DFT results

Y$_{3}$CuGa$_{2}$Al$_{3}$ (P$\bar{6}$2m)
functional: PET-OMAD-S (machine-learned potential)
formation energy per atom: -0.63 eV/atom

CuSnBi (P6$_{3}$mc)
functional: PET-OMAD-S (machine-learned potential)
formation energy per atom: 0.08 eV/atom

PtNi$_{2}$Si (I4/mcm)
functional: MACE-MPA-0 (machine-learned potential)
formation energy per atom: -0.48 eV/atom

SrSb$_{2}$SnO$_{6}$ (R3)
functional: r2SCAN
remark: doubtful
formation energy per atom: -1.81 eV/atom

Mo$_{6}$AlGe (Pm$\bar{3}$)
functional: HSE06
formation energy per atom: -0.22 eV/atom

Co5In (P-62m)
functional: HSE06
remark: doubtful
formation energy per atom: 0.04 eV/atom

W$_{3}$Si$_{4}$ (I4/mmm)
functional: HSE06
formation energy per atom: -0.31 eV/atom

LaRu$_{2}$P$_{2}$ (I4/mmm)
functional: r2SCAN+rVV10
remark: doubtful: it includes the strain energy of another functional's geometry
formation energy per atom: -1.16 eV/atom

Al4NP2As (Pm)
functional: r2SCAN
formation energy per atom: -0.73 eV/atom

Cd2SnPbPAs3 (P1)
functional: HSE06
formation energy per atom: -0.11 eV/atom

ordered Mg$_{0.25}$Cd$_{0.75}$Te (P3m1)
functional: r2SCAN
formation energy per atom: -0.69 eV/atom

LiGaSnS4 (I-4)
functional: PBEsol
formation energy per atom: -0.74 eV/atom

Mg$_{2}$ZnCd$_{3}$Se$_{4}$Te$_{2}$ (Cm)
functional: PET-OMAD-S (machine-learned potential)
formation energy per atom: -0.65 eV/atom

ordered Ba$_{0.5}$Ca$_{0.5}$F$_{2}$ (I4$_{1}$/amd)
functional: HSE06
formation energy per atom: -4.01 eV/atom

SrCaSn2TeS3 (Pm)
functional: HSE06
formation energy per atom: -1.20 eV/atom

TiIrRhSn (I$\bar{4}$m2)
functional: RPA@r2SCAN
formation energy per atom: -0.75 eV/atom